First-principles data

According to LAK on r2SCAN geometries, a Zn atom (bonded to 4 O; 3.92 Å from the defect) at an O vacancy with one H 2.1 Å away (charge -1; as H on metal; the missing O was bonded to 2 In and 2 Zn; the metals nearest to the vacant site are Zn at 1.7 Å, In at 2.0 Å, Zn at 2.3 Å, In at 2.6 Å and Zn at 2.6 Å) in amorphous In-Zn-O with In:Zn = 1:3 (remark: such values missed their lab check; a learned potential made the glass; it may ionize in a larger cell; metals trap two of the electrons, and in HSE06 such forms are almost never as stable as charge +1) has a quadrupole coupling C_Q of ⁶⁷Zn of -28.6 MHz.

At the LAK on r2SCAN geometries level, a Zn atom (bonded to 4 O; 3.77 Å from the defect) at an O vacancy (charge 0; the missing O was bonded to 1 Ga and 3 Zn; nearest metals Zn at 1.5 Å, Ga at 1.6 Å, Zn at 2.0 Å, Zn at 2.7 Å and Zn at 3.5 Å) in amorphous 1:3:6 indium-gallium-zinc oxide (remark: such values missed their lab check; a learned potential made the glass) shows a quadrupole coupling C_Q of ⁶⁷Zn of 25.3 MHz.

At the r²SCAN level, a Zn atom (bonded to 5 O; 3.86 Å from the defect) at an O vacancy holding one H (charge -1; as H on metal; the missing O was bonded to 1 In, 1 Ga and 2 Zn; nearest metals Ga at 1.7 Å, Zn at 1.9 Å, Zn at 1.9 Å, In at 2.6 Å and Ga at 3.2 Å) in amorphous 4:2:3 indium-gallium-zinc oxide (remark: such values missed their lab check; a learned potential made the glass; metals trap two of the electrons, and in HSE06 such forms are almost never as stable as charge +1; the sign means little, as η is near 1) shows a quadrupole coupling C_Q of ⁶⁷Zn of 8.1 MHz and a field-gradient asymmetry η of 0.92.

At the r²SCAN level, a Zn atom (bonded to 4 O; 2.63 Å from the defect) at an O vacancy holding one H (charge -1; as H on metal; the missing O was bonded to 1 In and 2 Ga; nearest metals Ga at 1.7 Å, Ga at 1.8 Å, In at 2.4 Å, Zn at 2.8 Å and Zn at 3.2 Å) in amorphous InGaZnO4 (remark: such values missed their lab check; a learned potential made the glass; metals trap two of the electrons, and in HSE06 such forms are almost never as stable as charge +1; the sign means little, as η is near 1) shows a quadrupole coupling C_Q of ⁶⁷Zn of -27.9 MHz and a field-gradient asymmetry η of 0.91.

At the HSE06 on r2SCAN geometries level, a Zn atom (bonded to 4 O; 2.52 Å from the defect) at an O vacancy holding two H (charge +2; as one H on metal and a hydroxyl; the missing O was bonded to 1 Ga and 3 Zn; nearest metals Ga at 1.7 Å, Zn at 2.3 Å, Zn at 2.8 Å, Zn at 3.0 Å and Zn at 3.4 Å) in amorphous Ga-Zn oxide (Ga:Zn = 1:2) (remark: such values missed their lab check; a learned potential made the glass) shows a quadrupole coupling C_Q of ⁶⁷Zn of -19.8 MHz.

According to r²SCAN, a Zn atom (bonded to 4 O; 2.49 Å from the defect) at an O vacancy (charge +2; the missing O was bonded to 2 In and 2 Zn; nearest metals In at 2.2 Å, Zn at 2.2 Å, In at 2.4 Å, Zn at 2.5 Å and Zn at 3.2 Å) in amorphous In-Zn oxide (In:Zn = 1:5) (remark: such values missed their lab check; a learned potential made the glass; the structure isn't a minimum in HSE06) has a quadrupole coupling C_Q of ⁶⁷Zn of 23.9 MHz and a field-gradient asymmetry η of 0.51.

At the LAK on r2SCAN geometries level, a Zn atom (bonded to 4 O and 1 H; to 5 O without the defect; 1.67 Å from the defect) at an O vacancy holding one H (charge -1; as H on metal; the missing O was bonded to 1 Ga and 3 Zn; nearest metals Zn at 1.7 Å, Ga at 2.1 Å, Zn at 2.5 Å, Zn at 2.8 Å and In at 2.8 Å) in amorphous 2:1:2 indium-gallium-zinc oxide (remark: such values missed their lab check; a learned potential made the glass; it may ionize in a larger cell; metals trap two of the electrons, and in HSE06 such forms are almost never as stable as charge +1) shows a quadrupole coupling C_Q of ⁶⁷Zn of 24.9 MHz.

According to r2SCAN with semicore states, a Zn atom (bonded to 4 O at 1.90 to 2.06 Å) in amorphous 2:1:3 indium-gallium-zinc oxide (defect-free, melt-quenched sample 4) (remark: such values missed their lab check; a learned potential made the glass) has a quadrupole coupling C_Q of ⁶⁷Zn of 11.4 MHz.

According to r²SCAN, a Zn atom (bonded to 3 O and 1 H; to 4 O without the defect; 1.67 Å from the defect) at an O vacancy holding two H (charge 0; as two H on metals; the missing O was bonded to 2 Ga and 1 Zn; nearest metals Ga at 1.7 Å, Ga at 2.9 Å, Ga at 3.1 Å, Zn at 3.6 Å and Ga at 3.7 Å) in amorphous Ga-Zn-O with Ga:Zn = 1:1 (remark: such values missed their lab check; a learned potential made the glass; includes a lasting rearrangement of the glass) has a quadrupole coupling C_Q of ⁶⁷Zn of 11.7 MHz and a field-gradient asymmetry η of 0.60.

According to HSE06 on r2SCAN geometries, a Zn atom (bonded to 5 O; 3.73 Å from the defect) at interstitial H (charge -1; as H on metal; nearest metals Ga at 1.6 Å, Zn at 1.8 Å, Ga at 2.9 Å, Ga at 3.2 Å and In at 3.4 Å) in amorphous 3:2:1 indium-gallium-zinc oxide (remark: such values missed their lab check; a learned potential made the glass; usually not the lowest form at this charge) has a quadrupole coupling C_Q of ⁶⁷Zn of 22.4 MHz.

According to HSE06 on r2SCAN geometries, a Zn atom (bonded to 4 O; 3.98 Å from the defect) at interstitial H (charge -1; as a hydroxyl; nearest metals Zn at 2.6 Å, In at 2.8 Å, Ga at 2.8 Å, In at 2.8 Å and Zn at 2.9 Å) in amorphous 3:1:2 indium-gallium-zinc oxide (remark: such values missed their lab check; a learned potential made the glass; it may ionize in a larger cell; metals trap two of the electrons, and in HSE06 such forms are almost never as stable as charge +1) has a quadrupole coupling C_Q of ⁶⁷Zn of 20.0 MHz.

According to HSE06 on r2SCAN geometries, a Zn atom (bonded to 4 O; 2.57 Å from the defect) at an O vacancy holding two H (charge +2; as one H on metal and a hydroxyl; the missing O was bonded to 2 Ga and 1 Zn; nearest metals Ga at 1.7 Å, Zn at 2.0 Å, Ga at 2.9 Å, Zn at 3.0 Å and Ga at 3.3 Å) in amorphous Ga-Zn-O with Ga:Zn = 1:5 (remark: such values missed their lab check; a learned potential made the glass) has a quadrupole coupling C_Q of ⁶⁷Zn of 28.1 MHz.

According to HSE06 on r2SCAN geometries, a Zn atom (bonded to 5 O; 2.36 Å from the defect) at interstitial H (charge -1; as a hydroxyl; nearest metals Zn at 2.4 Å, Zn at 2.5 Å, Zn at 2.5 Å, Zn at 2.6 Å and In at 3.0 Å) in amorphous In-Zn-O with In:Zn = 2:1 (remark: such values missed their lab check; a learned potential made the glass; it may ionize in a larger cell; metals trap two of the electrons, and in HSE06 such forms are almost never as stable as charge +1) has a quadrupole coupling C_Q of ⁶⁷Zn of -12.0 MHz.

At the r²SCAN level, a Zn atom (bonded to 4 O; 2.53 Å from the defect) at interstitial H (charge -1; as a hydroxyl; nearest metals Ga at 2.5 Å, Zn at 2.5 Å, Zn at 2.5 Å, Zn at 2.6 Å and Ga at 2.7 Å) in amorphous Ga-Zn oxide (Ga:Zn = 2:1) (remark: such values missed their lab check; a learned potential made the glass; metals trap two of the electrons; includes a lasting rearrangement of the glass) shows a quadrupole coupling C_Q of ⁶⁷Zn of -20.7 MHz and a field-gradient asymmetry η of 0.36.

At the LAK on r2SCAN geometries level, a Zn atom (bonded to 4 O; 2.55 Å from the defect) at interstitial H (charge +1; as a hydroxyl; nearest metals Ga at 2.4 Å, Zn at 2.6 Å, Ga at 2.7 Å, Ga at 3.3 Å and In at 3.4 Å) in amorphous In-Ga-Zn oxide (In:Ga:Zn = 1:2:1) (remark: such values missed their lab check; a learned potential made the glass) shows a quadrupole coupling C_Q of ⁶⁷Zn of -10.3 MHz.

According to HSE06 on r2SCAN geometries, a Zn atom (with a share of the trapped electrons; neighbours O at 1.95, 2.00 and 2.13 Å; nearest metal Zn at 2.49 Å; 1.78 Å from the defect) at an O vacancy (charge 0; the missing O was bonded to 1 In, 1 Ga and 2 Zn; nearest metals Zn at 1.8 Å, In at 1.9 Å, Zn at 1.9 Å, Ga at 2.5 Å and Zn at 3.4 Å) in amorphous 1:1:2 indium-gallium-zinc oxide (remark: such values missed their lab check; a learned potential made the glass) has a quadrupole coupling C_Q of ⁶⁷Zn of 19.6 MHz and a field-gradient asymmetry η of 0.23.